Simulation summary

compound	symmetry	case	method	average nearest-neighbor distance [Å]	slab thickness between the outermost nuclei [Å]	minimum atomic pair distance r_min [Å]
TiAgGe	P-62m, no. 189	(10-10) facet, 5.8 Å thick film	GGA-PBE	2.620	4.058	2.602